Simulation summary

Compound & Space group & Method & Remark & Energy of mixing ΔE$_{mix}$ (reference states: Bi$_{4}$Se$_{3}$Te$_{3}$ and Bi$_{4}$S$_{3}$Te$_{3}$, both in space group R3m) [meV atom⁻¹] \\
\hline
Bi4SeS2Te3 & Pm & r2SCAN50 & doubtful: it includes the strain energy of another functional's geometry & 0.322 \\